Simulation summary

CsKRb2Na4Te4 in I4mm by MACE-MPA-0 (machine-learned potential) -> elastic stiffness coefficient c44 7.87 GPa, Poisson's ratio (Voigt–Reuss–Hill average) 0.282, vL (polycrystal) 2.849 km/s, transverse elastic wave velocity in the polycrystal 1.569 km/s, θD from elastic constants 154.9 K
tetragonal Mg2ScSb in P4/mmm, #123 by PET-OMAD-S (machine-learned potential) -> elastic stiffness coefficient c44 34.77 GPa, Poisson's ratio (Voigt–Reuss–Hill average) 0.308
tetragonal copper aluminum selenide (CuAlSe2) in P4_2/m, #84 by PET-OMAD-S (machine-learned potential) -> elastic stiffness coefficient c44 0.76 GPa, Poisson's ratio (Voigt–Reuss–Hill average) 0.347, vL (polycrystal) 2.115 km/s, transverse elastic wave velocity in the polycrystal 1.024 km/s, θD from elastic constants 117.8 K
Hf4In2CO in P-3m1 by PET-OMat-S (machine-learned potential) -> elastic stiffness coefficient c44 63.71 GPa, Poisson's ratio (Voigt–Reuss–Hill average) 0.285, vL (polycrystal) 4.204 km/s, transverse elastic wave velocity in the polycrystal 2.305 km/s, θD from elastic constants 294.6 K
Ti2MoAlC2 in P3m1 by MACE-MPA-0 (machine-learned potential) -> elastic stiffness coefficient c44 108.2 GPa, Poisson's ratio (Voigt–Reuss–Hill average) 0.232, vL (polycrystal) 7.723 km/s, transverse elastic wave velocity in the polycrystal 4.562 km/s, θD from elastic constants 648.3 K
rhombohedral SnCu4As10 in R3m, #160 by PET-OMat-S (machine-learned potential) -> elastic stiffness coefficient c44 20.55 GPa, Poisson's ratio (Voigt–Reuss–Hill average) 0.141, vL (polycrystal) 3.297 km/s, transverse elastic wave velocity in the polycrystal 2.131 km/s, θD from elastic constants 244.1 K
CaYSn2 in P4/mmm by MACE-MPA-0 (machine-learned potential) -> elastic stiffness coefficient c44 17.54 GPa, Poisson's ratio (Voigt–Reuss–Hill average) 0.334, vL (polycrystal) 3.533 km/s, transverse elastic wave velocity in the polycrystal 1.764 km/s, θD from elastic constants 195.2 K
cubic Ag2YMg in Fm-3m, #225 by DFT-PBEsol -> elastic stiffness coefficient c44 23.29 GPa, Poisson's ratio (Voigt–Reuss–Hill average) 0.378, vL (polycrystal) 3.896 km/s, transverse elastic wave velocity in the polycrystal 1.724 km/s, θD from elastic constants 211.8 K
hexagonal GaCuHf in P-6m2, #187 by SevenNet-l3i5 (machine-learned potential) -> elastic stiffness coefficient c44 43.01 GPa, Poisson's ratio (Voigt–Reuss–Hill average) 0.375, vL (polycrystal) 4.122 km/s, transverse elastic wave velocity in the polycrystal 1.841 km/s, θD from elastic constants 243.4 K
rhombohedral HfY2MgO6 in R-3, #148 by PET-OMAD-S (machine-learned potential) -> elastic stiffness coefficient c44 50.42 GPa, Poisson's ratio (Voigt–Reuss–Hill average) 0.246, vL (polycrystal) 5.976 km/s, transverse elastic wave velocity in the polycrystal 3.470 km/s, θD from elastic constants 495.2 K
hexagonal NiTiC in P-62m, #189 by SevenNet-l3i5 (machine-learned potential) -> elastic stiffness coefficient c44 102.2 GPa, Poisson's ratio (Voigt–Reuss–Hill average) 0.370, vL (polycrystal) 6.335 km/s, transverse elastic wave velocity in the polycrystal 2.877 km/s, θD from elastic constants 448.8 K
tetragonal NiRh2TiB in P4/mmm, #123 by MACE-MPA-0 (machine-learned potential) -> elastic stiffness coefficient c44 36.79 GPa, Poisson's ratio (Voigt–Reuss–Hill average) 0.350, vL (polycrystal) 6.063 km/s, transverse elastic wave velocity in the polycrystal 2.915 km/s, θD from elastic constants 417.7 K
trigonal GaIn3B2As6 in P3m1, #156 by MACE-MPA-0 (machine-learned potential) -> elastic stiffness coefficient c44 21.36 GPa, Poisson's ratio (Voigt–Reuss–Hill average) 0.332, Vickers hardness predicted by an empirical model 3.725 GPa, vL (polycrystal) 4.317 km/s, transverse elastic wave velocity in the polycrystal 2.165 km/s, θD from elastic constants 253.2 K
LuSnSbO6 in P312 by SevenNet-0 (machine-learned potential) -> elastic stiffness coefficient c44 75.03 GPa, Poisson's ratio (Voigt–Reuss–Hill average) 0.293, vL (polycrystal) 5.551 km/s, transverse elastic wave velocity in the polycrystal 3.004 km/s, θD from elastic constants 424.5 K
chalcopyrite MgSiAs2 in I-42d by PET-OMAD-S (machine-learned potential) -> elastic stiffness coefficient c44 37.75 GPa, Poisson's ratio (Voigt–Reuss–Hill average) 0.327, vL (polycrystal) 5.031 km/s, transverse elastic wave velocity in the polycrystal 2.550 km/s, θD from elastic constants 297.6 K
rhombohedral MgPb2N6C6O6 in R-3, #148 by MACE-MPA-0 (machine-learned potential) -> elastic stiffness coefficient c44 6.74 GPa, Poisson's ratio (Voigt–Reuss–Hill average) 0.366
rhombohedral Al2AsSb in R3m, #160 by PET-OMAD-S (machine-learned potential) -> elastic stiffness coefficient c44 28.33 GPa, Poisson's ratio (Voigt–Reuss–Hill average) 0.267, Vickers hardness predicted by an empirical model 4.721 GPa, vL (polycrystal) 4.951 km/s, transverse elastic wave velocity in the polycrystal 2.792 km/s, θD from elastic constants 312.4 K
Cs4TeHI in I4mm by DFT-PBEsol -> elastic stiffness coefficient c44 4.15 GPa, Poisson's ratio (Voigt–Reuss–Hill average) 0.298, vL (polycrystal) 2.073 km/s, transverse elastic wave velocity in the polycrystal 1.113 km/s, θD from elastic constants 103.9 K
tetragonal RhAu3Hf2 in P4mm, #99 by MACE-MPA-0 (machine-learned potential) -> elastic stiffness coefficient c44 67.75 GPa, Poisson's ratio (Voigt–Reuss–Hill average) 0.360
tetragonal HgRb2SiSe4 in I-42m, #121 by PET-OMat-S (machine-learned potential) -> elastic stiffness coefficient c44 3.06 GPa, Poisson's ratio (Voigt–Reuss–Hill average) 0.336, vL (polycrystal) 2.400 km/s, transverse elastic wave velocity in the polycrystal 1.193 km/s, θD from elastic constants 126.5 K
cubic PbPdTi in F-43m, #216 by DFT-PBEsol -> elastic stiffness coefficient c44 47.91 GPa, Poisson's ratio (Voigt–Reuss–Hill average) 0.346, vL (polycrystal) 4.212 km/s, transverse elastic wave velocity in the polycrystal 2.043 km/s, θD from elastic constants 251.3 K
trigonal Sr2CaSb2 in P-3m1, #164 by PET-OMAD-S (machine-learned potential) -> elastic stiffness coefficient c44 20.39 GPa, Poisson's ratio (Voigt–Reuss–Hill average) 0.293, vL (polycrystal) 3.541 km/s, transverse elastic wave velocity in the polycrystal 1.918 km/s, θD from elastic constants 194.1 K
Ca2Pt3Sb in R-3m by MACE-MPA-0 (machine-learned potential) -> elastic stiffness coefficient c44 30.52 GPa, Poisson's ratio (Voigt–Reuss–Hill average) 0.315, vL (polycrystal) 3.814 km/s, transverse elastic wave velocity in the polycrystal 1.981 km/s, θD from elastic constants 241.7 K
tetragonal NiPtCo2 in I4/mmm, #139 by PET-OMat-S (machine-learned potential) -> elastic stiffness coefficient c44 118.3 GPa, Poisson's ratio (Voigt–Reuss–Hill average) 0.262, vL (polycrystal) 4.803 km/s, transverse elastic wave velocity in the polycrystal 2.727 km/s, θD from elastic constants 392.5 K
rhombohedral PdY2Te in R-3m, #166 by SevenNet-0 (machine-learned potential) -> elastic stiffness coefficient c44 30.38 GPa, Poisson's ratio (Voigt–Reuss–Hill average) 0.346, vL (polycrystal) 3.985 km/s, transverse elastic wave velocity in the polycrystal 1.933 km/s, θD from elastic constants 212.6 K
rhombohedral Sc2BiLaO6 in R3, #146 by SevenNet-l3i5 (machine-learned potential) -> elastic stiffness coefficient c44 57.64 GPa, Poisson's ratio (Voigt–Reuss–Hill average) 0.282, vL (polycrystal) 5.483 km/s, transverse elastic wave velocity in the polycrystal 3.020 km/s, θD from elastic constants 416.6 K
hexagonal PbAuZr in P-6m2, #187 by PET-OMAD-S (machine-learned potential) -> elastic stiffness coefficient c44 36.63 GPa, ω_max(Γ) of the simulation cell 156.3 cm⁻¹, Poisson's ratio (Voigt–Reuss–Hill average) 0.370, vL (polycrystal) 3.334 km/s, transverse elastic wave velocity in the polycrystal 1.516 km/s, θD from elastic constants 183.6 K
rhombohedral InB5P6 in R3, #146 by PET-OMat-S (machine-learned potential) -> elastic stiffness coefficient c44 93.61 GPa, Poisson's ratio (Voigt–Reuss–Hill average) 0.183, Vickers hardness predicted by an empirical model 15.40 GPa, vL (polycrystal) 8.565 km/s, transverse elastic wave velocity in the polycrystal 5.336 km/s, θD from elastic constants 731.6 K
rhombohedral Cd3Mg2Se3Te2 in R3m, #160 by SevenNet-0 (machine-learned potential) -> elastic stiffness coefficient c44 10.95 GPa, Poisson's ratio (Voigt–Reuss–Hill average) 0.358, vL (polycrystal) 3.500 km/s, transverse elastic wave velocity in the polycrystal 1.647 km/s, θD from elastic constants 175.2 K
tetragonal GeNb2SiSb2 in P-4m2, #115 by PET-OMat-S (machine-learned potential) -> elastic stiffness coefficient c44 88.86 GPa, Poisson's ratio (Voigt–Reuss–Hill average) 0.243, vL (polycrystal) 5.386 km/s, transverse elastic wave velocity in the polycrystal 3.140 km/s, θD from elastic constants 388.3 K
tetragonal SrRa4O5 in I4/m, #87 by PET-MAD-S 1.6 (machine-learned potential) -> elastic stiffness coefficient c44 21.43 GPa, Poisson's ratio (Voigt–Reuss–Hill average) 0.341, vL (polycrystal) 3.395 km/s, transverse elastic wave velocity in the polycrystal 1.667 km/s, θD from elastic constants 198.0 K
tetragonal CdCa2Sr in P4mm, #99 by PET-OMat-S (machine-learned potential) -> elastic stiffness coefficient c44 15.25 GPa, Poisson's ratio (Voigt–Reuss–Hill average) 0.251, vL (polycrystal) 3.260 km/s, transverse elastic wave velocity in the polycrystal 1.880 km/s, θD from elastic constants 184.7 K